Simulation summary

formula	symmetry	method	critical temperature T_c (Coulomb pseudopotential μ* = 0.10) [K]	critical temperature T_c (Coulomb pseudopotential μ* = 0.16) [K]
C1 N7 Ti8	Fm-3m	r2SCAN	10	4.9